Sr2YNbO6 [P21/c] by r2SCAN meta-GGA => smallest commensurate supercell area on GaN(0001) with strain ≤ 2% 114 Å², epitaxial strain on GaN(0001) (best simple match) 8.2 %
delta′-NTi₂ by r2SCAN meta-GGA => smallest commensurate supercell area on GaN(0001) with strain ≤ 2% 140 Å², epitaxial strain on GaN(0001) (best simple match) 7.8 %